Calculations on a C atom (in C8H13Pt; bonded to 3 H and Pt, and to 2 Mo of the surface) of the adsorbed product of the step Pt(MeCp)Me3 → Pt(MeCp)Me2* + Me* on bare Mo(110) (coverage 0.89 per nm²) with RPBE ΔSCF on r2SCAN+rVV10 geometries (remark: its lab check passed, but had no case like this; the product may have lower forms) yield a core-level C 1s binding energy (from the Fermi level, calibrated to one measured line) of 283.94 eV.

Calculations on monolayer WSe₂ with an adsorbed Zn_4 cluster (best structure from the search, no reaction with the substrate) with r2SCAN+rVV10 (remark: this method missed its lab check) yield a binding energy per atom against isolated adatoms (positive if bound) of 0.32 eV, an energy to detach one atom as an isolated adatom of 0.51 eV, an energy per atom relative to the bulk metal of 1.19 eV, a binding energy per atom against free atoms (positive if bound) of 0.50 eV and an energy to split into adsorbed clusters of 2 and 2 atoms of 0.87 eV.

With BEEF-vdW on rescaled rev-vdW-DF2 geometries, we obtain for upward diffusion of subsurface hydrogen at the Ni/Si-terminated (111) facet of NiSi (axes b < a < c, 1.3 H atoms/nm², from its most stable site 2.15 to 4.3 Å deep to that up to 2.15 Å deep) (remark: not checked against measurements) an overall barrier (without zero-point energy) of 0.20 eV.

Calculations on an O atom (bonded to 3 Ga; 3.52 Å from the defect) at interstitial H (charge -1; as a hydroxyl; nearest metals Ga at 2.4 Å, Ga at 2.5 Å, Zn at 2.5 Å, Zn at 2.7 Å and In at 2.9 Å) in amorphous InGaZnO₄ with a low mass density of 5.53 g cm⁻³ with r²SCAN (remark: such values missed their lab check; a learned potential made the glass; metals trap two of the electrons, and in HSE06 such forms are almost never as stable as charge +1; includes a lasting rearrangement of the glass) yield a quadrupole coupling C_Q of ¹⁷O of 5.69 MHz and a field-gradient asymmetry η of 0.56.

Calculations on a substitutional nitrogen impurity at the carbon site adjacent to an oxygen interstitial in 4H-SiC (4H host, defect with charge +1 and Cs point-group symmetry) with r²SCAN yield a bond length O-C (at the defect) of 1.421 Å, a mean distance from N to 3 Si neighbours (for the defect's N) of 1.843 Å and a net spin moment of 0 μB.

With r2SCAN + T-matrix and Boltzmann transport, we obtain for interstitial B in zinc-blende GaAs (F-43m) (charge +1, no free-carrier scattering, 1e20 defects/cm³) (remark: this method missed its lab check on dopants that give free carriers; the defect's scattering is probably a little low) a lattice thermal conductivity at 300 K (free paths limited by boundaries to 20 nm) of 5.14 W/(m K), a lattice thermal conductivity at 300 K (free paths limited by boundaries to 100 nm) of 9.22 W/(m K) and a lattice thermal conductivity at 300 K (free paths limited by boundaries to 1000 nm) of 14.9 W/(m K).

With HISS, we obtain for F occupying the oxygen site in amorphous 2:2:1 In-Ga-Zn oxide (n-type limit (E_F at the CBM), references ½F₂ and ½O₂) (remark: a learned potential made the glass; not checked against measurements; some sites trap no further electrons) a standard deviation over sites of the formation energy (charge +1) of 0.28 eV.

Calculations on the gas-phase reaction Hf(NiPr2)4 → Hf(NiPr2)3 + NiPr2 with PBE0-D3(BJ) yield a Hf-N distance to the leaving ligand in the reactant of 2.074 Å, a total Wiberg-Mayer bond order to the leaving ligand of 0.92, a relaxed force constant of the bond that breaks of 265 N/m, a Bader charge on the leaving ligand in the reactant of -0.62 e and an electronic dissociation energy to unrelaxed fragments of 417 kJ/mol.